zinc monoxide (ZnO), vacancy-sodium pair (Vac_O–Na_Zn), spin-polarized, total moment 1 μB at charge state 0 and 0 μB at charge state -1 | HISS (remark: one charge is never the lowest (negative U); such values missed their lab check) | vertical photoionization energy (electron release from charge -1): 2.11 eV | vertical emission energy if radiative (hole capture at charge -1): 1.36 eV
gaseous SbH2(OSiMe3)⁻, doublet, anion of: dihydrido(trimethylsiloxo)antimony | ωB97X-D3(BJ) | Hirshfeld charge on the Sb atom: -0.08 e | least positive Hirshfeld charge on one lone H on the central Sb: -0.17 e | most positive Hirshfeld charge on one lone H on the central Sb: -0.09 e | Hirshfeld charge on the trimethylsiloxo ligand: -0.66 e | Hirshfeld spin population on the Sb atom: 0.76 | lowest Hirshfeld spin population on one lone H on the central Sb: 0.01